Simulation summary

With r²SCAN, we obtain for Dy6CrSi2S14 in P1 a conduction-band density-of-states effective mass of 3.4 m₀, a conduction band effective density of states Nc at 300 K of 1.6e+20 per cm³, an energy offset of the next same-spin conduction band of 0.01 eV, a hole effective mass mh* of 14 m₀, a mh* (DOS) of 9.3 m₀ and an effective density of states in the valence band at 300 K of 7.1e+20 per cm³.

Calculations on cubic Ag3InS4Ti in P-43m with r2SCAN+rVV10 yield a conduction-band density-of-states effective mass of 2.5 m₀, a conduction band effective density of states Nc at 300 K of 1e+20 per cm³, an energy separation between the two lowest conduction bands of 0.42 eV, a hole effective mass mh* of 0.81 m₀, a mh* (DOS) of 2.1 m₀ and an effective density of states in the valence band at 300 K of 7.6e+19 per cm³.

Calculations on tetragonal Ag2AlBO4 in I-4 with r²SCAN yield a conduction-band density-of-states effective mass of 0.40 m₀, a conduction band effective density of states Nc at 300 K of 6.4e+18 per cm³, an energy separation between the two lowest conduction bands of 4.89 eV, a hole effective mass mh* of 5.6 m₀, a mh* (DOS) of 20 m₀ and an effective density of states in the valence band at 300 K of 2.3e+21 per cm³.

With r²SCAN, we obtain for monoclinic S6ScSr2U in P21/c a conduction-band density-of-states effective mass of 4.2 m₀, a conduction band effective density of states Nc at 300 K of 2.1e+20 per cm³, an energy offset of the next same-spin conduction band of 0.00 eV, a mh* (DOS) of 28 m₀, an effective density of states in the valence band at 300 K of 3.8e+21 per cm³ and a spacing between the uppermost valence band and the next one of like spin of 0.00 eV.

Calculations on Rb4TlLa3S8 in R-3m with r2SCAN+rVV10 yield a conduction-band density-of-states effective mass of 0.30 m₀, a conduction band effective density of states Nc at 300 K of 4.1e+18 per cm³, an energy separation between the two lowest conduction bands of 2.26 eV, a hole effective mass mh* of 2.0 m₀, a mh* (DOS) of 5.8 m₀ and an effective density of states in the valence band at 300 K of 3.5e+20 per cm³.

With r²SCAN, we obtain for monoclinic La2O6TiZn in P21/c a conduction-band density-of-states effective mass of 4.9 m₀, a conduction band effective density of states Nc at 300 K of 2.7e+20 per cm³, an energy separation between the two lowest conduction bands of 0.00 eV, a hole effective mass mh* of 1.4 m₀, a mh* (DOS) of 1.6 m₀ and an effective density of states in the valence band at 300 K of 4.9e+19 per cm³.

Calculations on cubic Ba2FeNbO6 in Fm-3m with r2SCAN+U yield a conduction-band density-of-states effective mass of 7.1 m₀, a conduction band effective density of states Nc at 300 K of 4.7e+20 per cm³, an energy offset of the next same-spin conduction band of 0.00 eV, a hole effective mass mh* of 1.5 m₀, a mh* (DOS) of 3.3 m₀ and an effective density of states in the valence band at 300 K of 1.5e+20 per cm³.

With r²SCAN, we obtain for monoclinic Ag2O7P2Pd in C2/c a conduction-band density-of-states effective mass of 4.1 m₀, a conduction band effective density of states Nc at 300 K of 2.1e+20 per cm³, an energy separation between the two lowest conduction bands of 0.48 eV, a hole effective mass mh* of 2.6 m₀, a mh* (DOS) of 2.6 m₀ and an effective density of states in the valence band at 300 K of 1e+20 per cm³.

Calculations on triclinic CaNbO3 in P-1 with r²SCAN yield a conduction-band density-of-states effective mass of 3.4 m₀, a conduction band effective density of states Nc at 300 K of 1.5e+20 per cm³, an energy separation between the two lowest conduction bands of 0.71 eV, a hole effective mass mh* of 2.6 m₀, a mh* (DOS) of 4.5 m₀ and an effective density of states in the valence band at 300 K of 2.4e+20 per cm³.

Calculations on tetragonal Ba2Se2Te in I4/mmm with r2SCAN+rVV10 yield a conduction-band density-of-states effective mass of 0.78 m₀, a conduction band effective density of states Nc at 300 K of 1.7e+19 per cm³, an energy separation between the two lowest conduction bands of 0.00 eV, a hole effective mass mh* of 0.69 m₀, a mh* (DOS) of 2.8 m₀ and an effective density of states in the valence band at 300 K of 1.2e+20 per cm³.

Calculations on monoclinic BaCrF7Mg in P21/c with r2SCAN+U yield a conduction-band density-of-states effective mass of 10 m₀, a conduction band effective density of states Nc at 300 K of 8.2e+20 per cm³, an energy offset of the next same-spin conduction band of 0.00 eV, an energy separation to the opposite-spin conduction band minimum of 0.91 eV, a mh* (DOS) of 27 m₀ and an effective density of states in the valence band at 300 K of 3.4e+21 per cm³.

Calculations on orthorhombic BaSn2Te3 in Pmc21 with r2SCAN+rVV10 yield a conduction-band density-of-states effective mass of 0.32 m₀, a conduction band effective density of states Nc at 300 K of 4.6e+18 per cm³, an energy separation between the two lowest conduction bands of 0.51 eV, a hole effective mass mh* of 0.84 m₀, a mh* (DOS) of 2.2 m₀ and an effective density of states in the valence band at 300 K of 8.4e+19 per cm³.

With r2SCAN+rVV10, we obtain for triclinic C18H18FNO in P-1 a conduction-band density-of-states effective mass of 4.4 m₀, a conduction band effective density of states Nc at 300 K of 2.3e+20 per cm³, an energy separation between the two lowest conduction bands of 0.04 eV, a mh* (DOS) of 15 m₀, an effective density of states in the valence band at 300 K of 1.5e+21 per cm³ and an energy offset between the first and second valence bands of 0.09 eV.

Calculations on cubic Br6Cs2KU in Fm-3m with r2SCAN+U yield a conduction-band density-of-states effective mass of 0.31 m₀, a conduction band effective density of states Nc at 300 K of 4.3e+18 per cm³, an energy offset of the next same-spin conduction band of 0.12 eV, an energy separation to the opposite-spin conduction band minimum of 0.04 eV, a mh* (DOS) of 22 m₀ and an effective density of states in the valence band at 300 K of 2.5e+21 per cm³.

With r²SCAN, we obtain for cubic HfO7P2 in Pa-3 a conduction-band density-of-states effective mass of 2.2 m₀, a conduction band effective density of states Nc at 300 K of 8.2e+19 per cm³, an energy separation between the two lowest conduction bands of 0.00 eV, a hole effective mass mh* of 9.9 m₀, a mh* (DOS) of 21 m₀ and an effective density of states in the valence band at 300 K of 2.4e+21 per cm³.

With r2SCAN+rVV10, we obtain for rhombohedral KRhTe2 in R-3m a conduction-band density-of-states effective mass of 0.94 m₀, a conduction band effective density of states Nc at 300 K of 2.3e+19 per cm³, an energy separation between the two lowest conduction bands of 1.12 eV, a hole effective mass mh* of 1.5 m₀, a mh* (DOS) of 3.4 m₀ and an effective density of states in the valence band at 300 K of 1.6e+20 per cm³.